First-principles data

With B2GP-PLYP-D3(BJ)//ωB97X-D3(BJ), we obtain for the gas-phase dissociative electron attachment e⁻ + NiPr → CH3CHN + CH3⁻ (parent molecule: isopropylnitrene) (remark: not checked against measurements) a 0 K thermochemical threshold energy of 0.86 eV. Calculations on the gas-phase dissociative ionization e⁻ + InH3 → InH2⁺ + H + 2 e⁻ with r²SCAN-D4//ωB97X-D3(BJ) (remark: not checked against measurements) yield a 0 K thermochemical threshold energy of 9.72 eV. With CCSD(T)//ωB97X-D3(BJ), we obtain for the gas-phase reaction e + FeCl(CO)2 → Fe(CO)2 + Cl⁺ + 2e (remark: not checked against measurements; a ground state's spin is unsure; spin-contaminated) a 0 K thermochemical threshold energy of 16.90 eV. Calculations on the gas-phase dissociative ionization e⁻ + InMe2F → InMe2 + F⁺ + 2 e⁻ with CCSD(T)//ωB97X-D3(BJ) (remark: not checked against measurements) yield a 0 K thermochemical threshold energy of 22.58 eV.